Within r2SCAN+SOC, KAgHfSe₂S (P2₁/m) is found to have a spin splitting of the valence band of 0.00 meV, a coefficient α of the SOC-induced valence-band spin splitting of 0.00 eV Å, a CB spin splitting of 0.00 meV and a SOC-induced spin-splitting parameter α (conduction band) of 0.00 eV Å. Within r2SCAN+SOC, Tl2AuInBr6 (P1) is found to have a spin splitting of the valence band of 29 meV, a CB spin splitting of 0.00 meV and a SOC-induced spin-splitting parameter α (conduction band) of 0.09 eV Å. Within r2SCAN+SOC, C₂₆H₂₀N₆O₁₂ (P-1) is found to have a spin splitting of the valence band of 0.00 meV, a coefficient α of the SOC-induced valence-band spin splitting of 0.00 eV Å, a CB spin splitting of 0.00 meV and a SOC-induced spin-splitting parameter α (conduction band) of 0.00 eV Å. Within r2SCAN+SOC, FrBrF2 (R-3m) is found to have a spin splitting of the valence band of 0.00 meV, a coefficient α of the SOC-induced valence-band spin splitting of 0.00 eV Å, a CB spin splitting of 0.00 meV and a SOC-induced spin-splitting parameter α (conduction band) of 0.00 eV Å. Within r2SCAN+SOC, Ba₂BeAs₂ (Ibam) is found to have a spin splitting of the valence band of 0.00 meV, a coefficient α of the SOC-induced valence-band spin splitting of 0.00 eV Å, a CB spin splitting of 0.00 meV and a SOC-induced spin-splitting parameter α (conduction band) of 0.00 eV Å. Within r2SCAN+SOC, Sr₆P₂NCl₃ (C2/m) is found to have a spin splitting of the valence band of 0.00 meV, a coefficient α of the SOC-induced valence-band spin splitting of 0.00 eV Å, a CB spin splitting of 0.00 meV and a SOC-induced spin-splitting parameter α (conduction band) of 0.00 eV Å. Within r2SCAN+SOC, CdPuO₄(OH)₂ (P1) is found to have a spin splitting of the valence band of 69 meV, a coefficient α of the SOC-induced valence-band spin splitting of 0.21 eV Å and a CB spin splitting of 37 meV. Within r2SCAN+SOC, tritin tetroxide (Pbam) is found to have a spin splitting of the valence band of 0.00 meV, a coefficient α of the SOC-induced valence-band spin splitting of 0.00 eV Å, a CB spin splitting of 0.00 meV and a SOC-induced spin-splitting parameter α (conduction band) of 0.00 eV Å. CsLiBaP2O7 (P21/c) was studied in r2SCAN+SOC, where its spin splitting of the valence band equals 0.00 meV, its coefficient α of the SOC-induced valence-band spin splitting equals 0.00 eV Å, its CB spin splitting equals 0.00 meV and its SOC-induced spin-splitting parameter α (conduction band) equals 0.00 eV Å. Within r2SCAN+SOC, thallous chromate (Pnma) is found to have a spin splitting of the valence band of 0.00 meV, a coefficient α of the SOC-induced valence-band spin splitting of 0.00 eV Å, a CB spin splitting of 0.00 meV and a SOC-induced spin-splitting parameter α (conduction band) of 0.00 eV Å. Within r2SCAN+SOC, CuScGeSe₃ (Cmcm) is found to have a spin splitting of the valence band of 0.00 meV, a coefficient α of the SOC-induced valence-band spin splitting of 0.00 eV Å, a CB spin splitting of 0.00 meV and a SOC-induced spin-splitting parameter α (conduction band) of 0.00 eV Å. TlCdScF6 (Imma) was studied in r2SCAN+SOC, where its spin splitting of the valence band equals 0.00 meV, its coefficient α of the SOC-induced valence-band spin splitting equals 0.00 eV Å, its CB spin splitting equals 0.00 meV and its SOC-induced spin-splitting parameter α (conduction band) equals 0.00 eV Å. NaLi₄AuO₄ (C2/m) was studied in r2SCAN+SOC, where its spin splitting of the valence band equals 0.00 meV, its coefficient α of the SOC-induced valence-band spin splitting equals 0.00 eV Å, its CB spin splitting equals 0.00 meV and its SOC-induced spin-splitting parameter α (conduction band) equals 0.00 eV Å. Sr2CuO2F (R-3m) was studied in r2SCAN+SOC, where its spin splitting of the valence band equals 0.00 meV, its coefficient α of the SOC-induced valence-band spin splitting equals 0.00 eV Å, its CB spin splitting equals 0.00 meV and its SOC-induced spin-splitting parameter α (conduction band) equals 0.00 eV Å. Within r2SCAN+SOC, NaLiBa₂Br₆ (P2₁/c) is found to have a spin splitting of the valence band of 0.00 meV, a coefficient α of the SOC-induced valence-band spin splitting of 0.00 eV Å, a CB spin splitting of 0.00 meV and a SOC-induced spin-splitting parameter α (conduction band) of 0.00 eV Å. Within r2SCAN+SOC, CsLiPbCl₄ (P2₁/m) is found to have a spin splitting of the valence band of 0.00 meV, a coefficient α of the SOC-induced valence-band spin splitting of 0.00 eV Å, a CB spin splitting of 0.00 meV and a SOC-induced spin-splitting parameter α (conduction band) of 0.00 eV Å.